Computed values

We ran HSE06 hybrid DFT on Li2CsCl3 (space group Immm) (on the lattice of Li2TlCl3) and found that its calculated energy band gap is 6.78 eV.
When NiHfZrSi3 (space group Amm2) is calculated with MS-B86bl, the density of states within about 0.2 eV of the Fermi energy is 0.554 states/eV per atom.
When AgNi (space group R-3m) is calculated with HSE06 hybrid DFT, the atomic volume is 14.6 Å3/atom.
When BaCa2Br6 (space group P-31m) (-1.2% uniaxial strain along [0001]) is calculated with r2SCAN meta-GGA, the atomic volume is 36.8 Å3/atom.
When CsRbH2 (space group R3m) is calculated with MACE-MPA-0 (machine-learned potential), the Hill shear modulus is 8.35 GPa, the Young's modulus (Voigt–Reuss–Hill average) is 21.11 GPa, the elastic stiffness constant C11 is 24.82 GPa, the elastic stiffness constant C12 is 11.29 GPa, the elastic stiffness constant C13 is 7.33 GPa and the elastic stiffness constant C33 is 32.49 GPa.
We ran GW (G₀W₀@r2SCAN) on Be4Na4AsP3 (space group I4mm) (external pressure of 6 GPa) and found that its calculated Eg (direct) is 2.625 eV.
When GaAl2AsP2 (space group I-4m2) is calculated with GFN1-xTB (tight binding), the atomic volume is 21.8 Å3/atom.
When PbCo2La2Si (space group P4mm) is calculated with DFT (PBEsol), the density of states within about 0.2 eV of the Fermi energy is 0.665 states/eV per atom, the near-EF spin polarization is 16.76 %, the Hill shear modulus is 26.09 GPa, the Young's modulus (Voigt–Reuss–Hill average) is 69.14 GPa, the elastic stiffness constant C11 is 121.1 GPa and the elastic stiffness constant C12 is 42.69 GPa.
When AlGa2In2N5 (space group Imm2) is calculated with PET-OMAD-S+D3(BJ) (machine-learned potential), the frequency of the lowest Γ-point optical mode (negative values denote imaginary frequencies) is 88.05 cm⁻¹, the average lattice thermal conductivity at 300 K is 43.22 W m-1 K-1 and the isotropic average of the lattice thermal conductivity tensor at 300 K in the absence of isotopic disorder is 44.36 W m-1 K-1.
We ran HSEsol on ZnZrRh (space group P4/nmm) and found that its atomic volume is 15.9 Å3/atom.
When InAsO4 (space group I4_1/a) is calculated with AK13, the calculated energy band gap is 2.67 eV.
We ran r2SCAN meta-GGA on Hg2Cd2S3Se (space group Pmm2) and found that its frequency of the lowest Γ-point optical mode (negative values denote imaginary frequencies) is 21.56 cm⁻¹, its average lattice thermal conductivity at 300 K is 1.198 W m-1 K-1 and its isotropic average of the lattice thermal conductivity tensor at 300 K in the absence of isotopic disorder is 1.206 W m-1 K-1.
When In4GaP3Sb2 (space group R3m) (+1.6% biaxial strain in the (11-20) plane, other dimensions held) is calculated with r2SCAN meta-GGA (remark: without LO-TO splitting), the highest-frequency Γ mode without LO–TO splitting is 308 cm⁻¹.
We ran r2SCAN meta-GGA on GaIn2NSb2 (space group P3m1) (ε_biax = +3% in the (11-20) plane) and found that its atomic volume is 26.9 Å3/atom.
When ordered HgTe0.25Se0.75 (space group P-43m) is calculated with DFT (PBEsol), the ΔEf is -0.19 eV per atom.
When ordered Ga0.2Al0.8P (space group I-4) is calculated with TPSSh, the calculated energy band gap is 2.21 eV.